1. Sc2Pd2Ag (space group P4/mbm), (100) surface, 3.7 Å film: r2SCAN+SOC (remark: doubtful: it includes the strain energy of another functional's geometry) γ_surf 1.52 J/m^2
2. Zr2NiSi2 (space group C2/m, monoclinic), substitutional Sb on the Si site (Sb(Si)) (4-fold site), 1 of 12 replaced: DFT-LDA DOS within ~0.4 eV of EF 0.561 states/eV per atom
3. SrZn2 (space group P63/mmc), (10-10) surface, 10.0 Å film: HSE12s vacuum work function 2.46 eV
4. Rb2MoWCl12 (space group R-3m, rhombohedral): HSE06 hybrid DFT largest atomic spin magnetic moment 0.891 μ_B
5. Fe4Co7Pt3 (space group P4mm), Ag substituting for Fe (site 1 of 4), 12.5% Ag: DFT (PBEsol) DOS within ~0.4 eV of EF 0.958 states/eV per atom, spin polarisation in the vicinity of the Fermi level -54.23 %, total spin moment ms of the cell 45.79 μ_B, largest atomic spin magnetic moment 2.830 μ_B
6. CdHgSSe (11-20) surface (space group P3m1, trigonal), film 8.5 angstroms in thickness: HSE06 hybrid DFT theoretical Eg^dir 2.076 eV
7. WCr7 (space group R-3m, rhombohedral), neutral H in an interstitial position (H(i)), Cr-rich environment, 32 atoms per supercell: DFT (PBEsol) (remark: doubtful: the cells may be in different spin or electronic states, so their differences needn't come from the stated change) E_form 0.31 eV
8. Ca2Ag8BiSb (space group P-4m2, tetragonal): r2SCAN meta-GGA cell volume per atom 21.2 Å^3/atom
9. SrZn2In (space group R3m, rhombohedral): HSE06 hybrid DFT DOS within ~0.2 eV of EF 0.360 states/eV per atom, average electron speed at the Fermi level 7.713 10⁵ m/s
10. KOsOBr4 (space group C2/m), sheet, 2 layers: rVV10 (remark: doubtful) net spin moment 0.00 μB/atom
11. PtPd8As2 (110) surface (space group C2/m, monoclinic), film 11.5 angstroms in thickness: MVS vacuum work function 4.61 eV
12. Ta5Ti3C8 (space group C222, orthorhombic): SCAN+rVV10 DOS within ~0.4 eV of EF 0.286 states/eV per atom
13. Sn2GeSi (space group I-42d, tetragonal), neutral Ge-on-Sn antisite defect (Ge(Sn)), pure-element reservoirs, 32-atom supercell: HSE06 hybrid DFT (remark: doubtful: it includes the strain energy of another functional's geometry) E_form 0.07 eV
14. SrMgPdGe2 (100) surface (space group I-4m2, tetragonal), film 4.3 angstroms in thickness: HSE12s (remark: doubtful: it includes the strain energy of another functional's geometry) γ_surf 0.88 J/m^2
15. La9In3N2 (space group P-3m1, trigonal), substitutional Sn on the In site (Sn(In)) (site 2 of 2), 1 of 6 replaced: HSE06 hybrid DFT (remark: doubtful: it includes the strain energy of another functional's geometry) substitutional energy -0.54 eV
16. RhPd3Te6 (space group R3, rhombohedral), substitutional In on the Pd site (In(Pd)) (site 2 of 3), 1 of 12 replaced: rev-vdW-DF2 (remark: doubtful: it includes the strain energy of another functional's geometry) substitutional energy 0.28 eV